Computed values

We ran HSE on SiGe9 [I-4m2] (-0.8% uniaxial strain along [110]) and found that its lowest optical phonon frequency at Γ (imaginary shown as negative) is 67.23 1/cm. When yttrium iridium cobalt oxide (YIrCoO6) [No. 149] is calculated with MACE-MPA-0 (machine-learned potential) (remark: not the ground state), the lowest optical phonon frequency at Γ (imaginary shown as negative) is 132.9 1/cm. When chromium gallium sulfide (CrGa2S4) [No. 164] (biaxially strained by -0.75% in the (0001) plane) is calculated with r2SCAN+rVV10, the lowest optical phonon frequency at Γ (imaginary shown as negative) is -210.8 1/cm. When BaIn2Ga2 [I4/mmm] (+2.4% biaxial strain in the (110) plane) is calculated with HSE, the lowest optical phonon frequency at Γ (imaginary shown as negative) is 32.91 1/cm.